Simulation summary

Compound; System; Functional; Remark; log10 of the barrier-crossing rate in s⁻¹ per vacant site from the gas phase at 100 °C and 1 Torr; log10 of the barrier-crossing rate in s⁻¹ per vacant site from the gas phase at 200 °C and 1 Torr; log10 of the barrier-crossing rate in s⁻¹ per vacant site from the gas phase at 300 °C and 1 Torr; log10 of the barrier-crossing rate in s⁻¹ per vacant site from the gas phase at 400 °C and 1 Torr; log10 of the rate constant (s⁻¹) for reaction from the adsorbed state at 100 °C; log10 of the rate constant (s⁻¹) for reaction from the adsorbed state at 200 °C
α-cristobalite SiO2(101) with a single-silanol density of 4.9 nm⁻²; reaction O-H* + SnCl4 → O-SnCl3* + HCl (first ligand exchange), 1.63 nm² cell; transition-state theory on HSE06-D3(BJ)//r2SCAN+rVV10 with a ωB97M-V cluster correction; r2SCAN+rVV10 missed its lab check on barriers; -2.6; -2.0; -1.6; -1.2; 0.6; 3.0